Nb<sub>9</sub>Mo<sub>7</sub> (space group Pm-3m), Cr incorporated on the Mo sublattice (Cr<sub>Mo</sub>) (site 2 of 3), site fraction 1/14
functional: DFT (PBEsol)
substitution energy: 0.55 eV

Ni<sub>5</sub>Al<sub>3</sub> (space group Cmmm), Fe incorporated on the Al sublattice (Fe<sub>Al</sub>) (next to 4 Al and 8 Ni), site fraction 1/12
functional: HSE06 hybrid DFT
remark: doubtful: it includes the strain energy of another functional's geometry
substitution energy: 1.38 eV

InGaN2 (space group Cm), C substituting for N (site 8 of 8), 1 in 16
functional: MACE-MPA-0 (machine-learned potential)
substitution energy: 2.31 eV

Ti8GaC4 (space group C2/m), Sc substituting for Ti (site 2 of 2), 1 in 16
functional: r²SCAN-L
remark: doubtful: it includes the strain energy of another functional's geometry
substitution energy: 0.25 eV